Simulation summary

SrIr2As2 [I4/mmm, No. 139] was studied in PET-OMat-S (machine-learned potential), where its Voigt–Reuss–Hill shear modulus equals 23.28 GPa, its Young's modulus E in the Hill approximation equals 64.00 GPa, its stiffness matrix element C11 equals 168.8 GPa, its stiffness matrix element C12 equals 74.56 GPa, its stiffness matrix element C13 equals 58.28 GPa and its stiffness matrix element C33 equals 90.73 GPa. Within r2SCAN+D3(BJ), ordered HfSe0.25S0.25Te1.5 [P3m1, No. 156] is found to have a Voigt–Reuss–Hill shear modulus of 19.58 GPa, a Young's modulus E in the Hill approximation of 47.30 GPa, an enthalpy of mixing ΔH_mix from the P-3m1 end members Hf2SeTe3 and Hf2STe3 of -0.701 meV/atom and an isotropic Poisson ratio (VRH) of 0.208.